{"compound": "zinc-blende GeSi", "system": "Zr_Si defect, ordered cell, q = 0, Zr relaxed off-site", "method": "HSE06", "remark": "from a small supercell, whose images affect the defect strongly", "on-site force constant of Zr (softest direction) [eV/Å²]": 4.7, "on-site force constant of Zr (intermediate direction) [eV/Å²]": 16.4, "on-site force constant of Zr (stiffest direction) [eV/Å²]": 16.4}